Computed values

Crystal  System  Functional  Remark  Quadrupole coupling C_Q of ¹¹⁵In [MHz]  Field-gradient asymmetry η
amorphous InGaZnO4  In atom (bonded to 5 O; 3.96 Å from the defect) at an O vacancy (charge 0; the missing O was bonded to 2 In, 1 Ga and 1 Zn; nearest metals In at 2.1 Å, Zn at 2.2 Å, In at 2.3 Å, Ga at 2.4 Å and Zn at 3.3 Å)  r²SCAN  such values missed their lab check, which had only other elements; a learned potential made the glass  -185  0.88